r²SCAN+rVV10 with HSE06 band edges gives a Mg_La center in LaKTe2 in R-3m a charge-state transition level (−/0) referenced to the VBM of 0.55 eV and a charge-state transition level (−/0) under the CBM of 1.65 eV.
r²SCAN+rVV10 with HSE06 band edges gives a Cu_Zn center in SnZnCuAgTe4 in I-4 a charge-state transition level (−/0) referenced to the VBM of 0.06 eV and a charge-state transition level (−/0) under the CBM of 0.38 eV.
r²SCAN with HSE06 band edges gives Si on V's site in brannerite-type MgV2O6 in C2/m a charge-state transition level (+/2+) referenced to the VBM of 1.11 eV, a charge-state transition level (+/2+) under the CBM of 3.05 eV, a charge-state transition level (0/+) referenced to the VBM of 1.22 eV, a charge-state transition level (0/+) under the CBM of 2.93 eV, a charge-state transition level (−/0) referenced to the VBM of 1.61 eV and a charge-state transition level (−/0) under the CBM of 2.55 eV.
r²SCAN with HSE06 band edges gives an In_Y center in InScY2S6 in R3 (Wyckoff position 3a (0, 0, 0.5)) a charge-state transition level (0/2+) referenced to the VBM of 0.38 eV and a charge-state transition level (0/2+) under the CBM of 2.27 eV.